Computed values

Within r²SCAN, W<sub>0.49</sub>Zn<sub>0.29</sub>Al<sub>0.22</sub> glass (remark: a learned potential made the glass; some cells are partly ordered; this method failed its lab check) is found to have a thermal conductivity κ at 100 K of 1.63 W/mK, a thermal conductivity κ at 150 K of 2.29 W/mK, a thermal conductivity κ at 200 K of 2.93 W/mK, a thermal conductivity κ at 250 K of 3.54 W/mK, a thermal conductivity κ at 400 K of 5.40 W/mK and a thermal conductivity κ at 500 K of 6.67 W/mK.